β-Si3N4(0001) with 6.0 NH2 and 6.0 NH per nm², N atom (in a molecule with no bond to the surface; bonded to 2 C and W; one of 2 alike) of intact adsorbed W(NtBu)2(NMe2)2, coverage 0.67 per nm² / r²SCAN ΔSCF on r²SCAN+rVV10 geometries (remark: its lab check passed, but had no case like this) / N 1s binding energy (referenced to the vacuum level of the adsorbate-free surface, calibrated to one measured line) 402.60 eV / N 1s CLS relative to the substrate component 2.18 eV / initial-state component of the N 1s binding energy shift with respect to the substrate line 2.04 eV / N 1s core-level shift from the substrate line (final-state part only) 0.14 eV
amorphous InGaZnO4 with 6.9 OH per nm², band of the O-H stretch of weakly hydrogen-bonded OH bonded to two Zn (one mode per cell) at the reacting site before the step O-SiH3* + H2O → O-SiH2(OH)* + H2 (earlier: SiH3(NiPr2) binds at O-H and loses NiPr2 as HNiPr2), 1.2 nm² cell / rev-vdW-DF2 (remark: not checked against measurements; one small patch, and a learned potential made the glass) / integrated IR absorption intensity per cell, polarised along the surface normal 16 km/mol
NH2 on Cl-precovered Rh(211) (5.6 Cl/nm²), periodic surface cell of 1.07 square nanometres / r²SCAN+rVV10//rev-vdW-DF2 (remark: the same calculation in rev-vdW-DF2 missed its lab check on clean surfaces; the slab's lower magnetic state isn't used) / formation energy relative to NH3(g) and H2(g) -0.55 eV / weakening of adsorption relative to the clean surface (positive if weaker) 0.52 eV
C diffusion along the Σ17 (530)[001] symmetric tilt grain boundary in bcc Mo / RPBE (remark: the same calculation in r2SCAN missed its lab check) / [001] diffusion activation energy, migration plus any defect formation 1.72 eV / [3-50] diffusion activation energy, migration plus any defect formation 1.72 eV / activation energy in the easiest direction minus the bulk value 0.48 eV / activation enthalpy of s·δ·Dgb relative to volume diffusion, lowest-energy direction -1.54 eV
α-quartz SiO2 [P3221], interstitial B, net spin 1 μB at charge 0 and 0 μB at charge -1, in a metastable form at charge -1 / HSE06 (remark: one charge is never the lowest (negative U); a lower electronic state was found; such energies were too low in their lab check) / vertical excitation energy from the defect level to the CBM, initial charge state -1 4.34 eV / Eem for hole capture at q = -1 (vertical, if radiative) 3.48 eV
hafnon (HfSiO4), Mn interstitial / r2SCAN / net atomic charge of Mn from Bader analysis, defect charge state -2 0.01 e / net atomic charge of Mn from Bader analysis, defect charge state -3 -0.21 e
pristine (111) facet of Ni, ordered monolayer of the amine C6H7N (R-NH2 → RNH2*, R = phenyl) / r²SCAN+rVV10 on rev-vdW-DF2 geometries (remark: not checked against measurements; a small difference, which magnifies errors) / ΔE_rxn per additional molecule for a coverage change from 3.21 to 3.85 nm⁻² (exothermic if negative) -1.0 eV / ΔE_rxn per additional molecule for a coverage change from 3.85 to 4.81 nm⁻² (exothermic if negative) 0.2 eV
a-HfF4, reaction Hf(NMe2)4* → Hf vacancy + Hf(NMe2)4(g) at a top Hf atom (originally bonded to 6 F), in-plane supercell area: 1.39 nm2 / r²SCAN+rVV10 (remark: not checked against measurements; a state may be metastable; one site of one small amorphous model) / E_des(etch product) 2.55 eV
zinc-blende GaAs [F-43m], As on Ga's site next to O on As's site, charge +1, C3v symmetry / HSE06 at r²SCAN's lattice / mean bond length d_O–Ga from the defect O to its 3 nearest Ga atoms (64-atom host supercell, 1×1×1 k-mesh) 1.993 angstrom
MoP [P-6m2], Hf migration by the vacancy mechanism, on Mo's site, paired with a vacancy of Mo, rich limits set by the pure elements or spontaneous vacancies, ignoring other compounds / RPBE on r²SCAN geometries (remark: the same calculation in r2SCAN missed its lab check; a structure wasn't relaxed in its final electronic state; a saddle isn't fully relaxed; diffusion in real samples may be far faster) / Ea for diffusion, equilibrium cv, Mo-rich 5.88 eV / Ea for diffusion, equilibrium cv, P-rich 4.63 eV
anatase TiO2(001) without adsorbates, etch step CH3Cl(g) → CH3 (on 1 O) + Cl (on 1 Ti), with the surface's Ti-O parted (CH3Cl breaking its C-Cl bond), in-plane supercell area: 1.28 nm2 / ωB97M-V//r²SCAN+rVV10 (remark: not checked against measurements; the surface is metastable, as it has a lower form) / E_ads of the reactant prior to reaction (more negative = stronger binding) -0.59 eV / E(product) − E(separated reactants) -1.45 eV
bixbyite In2O3, Ti-on-In substitution adjacent to an O interstitial, charge +2, spin 1/2, on the In site with 6 O at a mean 2.19 Å, about C1 symmetry, nucleus: In with 6 O at 2.10 to 2.31 Å, 4.52 Å from the atom with the most spin / r²SCAN on HSE06 geometries (remark: the isotropic part lacks core polarization) / Fermi contact hyperfine parameter a of ¹¹⁵In -14.5 MHz / ¹¹⁵In dipolar hyperfine coupling T (A∥ = A_iso + 2T) -0.12 MHz
(21-31) twin in hcp Ru with Co atoms at the boundary, occupying Ru lattice sites, 1.07 solutes per nm² / PBEsol (remark: the functionals differ on the solute's moment) / magnetic moment of the Co solute 0.00 μ_B
wurtzite ZnO(10-10) face after fluorination to 11.9 F atoms per nm², surface Zn atom (bonded to O and 2 F, and to 2 F of the adsorbate; 2.7 Å below the adsorbate-free surface's top heavy atom) beside reacted WF6 (split into F5W (on O and Zn) and F (on Zn)), at a coverage of 0.75/nm² / HSE06 ΔSCF on r²SCAN+rVV10 geometries (remark: its lab check passed, but had no case like this; the surface is metastable, as it has a lower form; other products may be lower) / Zn 2p3/2 CLS relative to the substrate component 1.23 eV
Al3V [I4/mmm], anti-site disordering, D0₂₂, long-range order parameter S = 0.00 (S = 1 fully ordered, S = 0 random), ferromagnetic starting moments / r²SCAN on PBEsol geometries (remark: some moments ended antiparallel, which may not be the lowest order; a cell changed shape, which a film might not allow; this functional tends to overestimate metals' moments) / mean absolute local magnetic moment 0.11 μ_B / maximum absolute atomic magnetic moment 1.46 μ_B
intermediate in the aqueous oxidation of the Si-Si bond of SiH(OH)2-SiH3 (a cluster model of silicon) by H2O2 with F⁻, 3 further explicit waters, etchant at 1 mol/L, its parts already together, multistep oxidation; at this point: adduct / ωB97M-V/SMD//B3LYP-D4 / Si-Si WBO (bond to leaving group) 0.89 / IAO charge on the central Si atom 1.24 e / net atomic charge of the leaving Si from IAO population analysis 0.26 e